* amorphous Al2O3 with 7.2 OH per nm², surface Al atom (bonded to 5 O, and to F of the adsorbate; 2.0 Å below the adsorbate-free surface's top heavy atom) beside intact adsorbed CH3F, coverage 0.90 per nm²: r2SCAN ΔSCF on r2SCAN+rVV10 geometries (remark: its lab check passed, but had no case like this; one small patch, and a learned potential made the glass; the surface is metastable, as it has a lower form) core-level Al 2p3/2 binding-energy shift (relative to the substrate's own line) 0.90 eV, initial-state part of the Al 2p3/2 shift (relative to the substrate's own line) 0.69 eV, final-state (screening) part of the Al 2p3/2 shift (relative to the substrate's own line) 0.21 eV